Simulation summary

[r2SCAN] amorphous InGaZnO4 with a low mass density of 5.24 g cm⁻³, O atom (bonded to 3 In and 1 Zn; 1.90 Å from the defect) at interstitial H (charge -1; as a hydroxyl; nearest metals Zn at 2.5 Å, In at 2.5 Å, In at 2.6 Å, Zn at 2.6 Å and In at 3.6 Å) (remark: not checked against measurements; a learned potential made the glass; metals trap two of the electrons, and in HSE06 such forms are almost never as stable as charge +1; includes a lasting rearrangement of the glass; without the cell's charged background, about 0.2 eV higher per unit of positive charge; with the core hole its sign may differ): initial-state O 1s binding energy relative to the average for oxygen in the defect-free film = -0.04 eV, change in the atom's initial-state O 1s binding energy on introducing the defect = 0.19 eV